Calculated properties

According to DFT (r2SCAN), NbZnGa2 (space group P4/mmm) has an average QTAIM charge of Nb of 0.73 e, an average QTAIM charge of Zn of -0.14 e and an average QTAIM charge of Ga of -0.29 e.

According to DFT (r2SCAN), LaRh2Ge2 (space group I4/mmm) has an atomic volume of 18.7 Å³/atom.

According to DFT (r2SCAN), Ca4Pd2Ag3 (space group P-3m1) has a ρλ figure of merit along the worst transport axis of 19.7 ×10⁻¹⁶ Ω m².

At the r2SCAN+U level, Rb3Mo10O30 (space group C2/m) shows a density of 4.43 g/cm3.

According to DFT (r2SCAN), LiAcPd2Ge2 (space group P-3m1) has an atomic volume of 19.6 Å³/atom.

According to DFT (r2SCAN), Zr2ON2 (space group P1) has an energy separation ΔE to the next valence band of 0.05 eV.

According to r2SCAN+rVV10, Rb2Tl2Te2S (space group C2/m) has a solar absorptance at zero transmittance of 64 %, a VLT (10 nm film) of 67 %, a width of the hyperbolic frequency range of 0.71 eV and a mean imaginary dielectric constant ε₂ due to interband transitions at wavelengths of 800 to 2500 nm of 12.

At the DFT (r2SCAN) level, MgAg6Al6 (space group P6/mmm) shows an average atomic basin volume of magnesium from Bader analysis of 6.8 Å3, an average atomic basin volume of silver from Bader analysis of 24.0 Å3 and an average atomic basin volume of aluminum from Bader analysis of 12.1 Å3.

At the DFT (r2SCAN) level, Y4IrSn3 (space group Pmm2) shows a K_0 of 76 GPa.

At the DFT (r2SCAN) level, MnNi6Zn (space group P4/mmm) shows a shear modulus μ of 90.0 GPa, a tensile modulus of 233 GPa, a Poisson's ratio ν of 0.30, a density of 8.87 g/cm3, a modulus of hydrostatic compression of 192 GPa and a universal elastic anisotropy (A_U) of 1.4.

According to DFT (r2SCAN), Ti4V2Mo (space group R-3m) has a Fermi-level density of states of 0.66 per eV per atom.

At the r2SCAN+rVV10 level, La2CoS (space group Cmcm) shows a Drude plasma energy ħΩ_p of 2.72 eV, a √⟨v_F²⟩ of 4.26 ×10⁵ m/s, a product of resistivity and mean free path of 31.6 ×10⁻¹⁶ Ω m², a minimum plasma energy ħω_p of 0.46 eV, a largest principal value of ω_p of 3.45 eV and a resistivity–mean free path product along the best axis of 20.0 ×10⁻¹⁶ Ω m².